B2GP-PLYP-D3(BJ)//ωB97X-D3(BJ) run on gas-phase dissociative ionization e⁻ + ZnCl(NMe2) → ZnCl + NMe2⁺ + 2 e⁻ (remark: not checked against measurements; a ground state's spin is unsure; the ion is taken intact, though it has a lower isomer) finished: thermochemical threshold energy at 0 K = 11.66 eV
DD-r2SCAN run on theta-Al2O3 [C2/m], hafnium at the aluminum position, in its lowest form at each charge (remark: not checked against measurements) finished: relaxation volume (charge +1, Fermi level at the valence band top) = 11.0 Å³, relaxation volume (charge +1, Fermi level at the conduction band bottom) = 18.3 Å³, slope of the formation energy with tensile biaxial strain in the (001) plane (charge +1, Fermi level at the valence band top) = -243 meV/%, slope of the formation energy with tensile strain under uniaxial stress along [100] (charge +1, Fermi level at the valence band top) = -55 meV/%